Calculated properties

[r2SCAN meta-GGA] MnN2Ta (R-3m): magnetic moment = 1.0 Bohr magnetons per atom
[r2SCAN+U] O20P3Pb2V5 (P1) (remark: the magnetic order is undecided): magnetic moment = 0.0 Bohr magnetons per atom
[r2SCAN meta-GGA] PTlZn (P213): magnetic moment = 0.0 Bohr magnetons per atom
[r2SCAN meta-GGA] chalcopyrite copper iron selenide: magnetic moment = 0.0 Bohr magnetons per atom
[HSEsol] SrCa3S4 (Cmmm): magnetic moment = 0.0 Bohr magnetons per atom
[r2SCAN meta-GGA] Gd2NH2F (P-3m1): magnetic moment = 0.0 Bohr magnetons per atom
[r2SCAN meta-GGA] Cs2H5Ir (P4/mmm): magnetic moment = 0.0 Bohr magnetons per atom
[r2SCAN meta-GGA] Mg5Pb (R-3m): magnetic moment = 0.0 Bohr magnetons per atom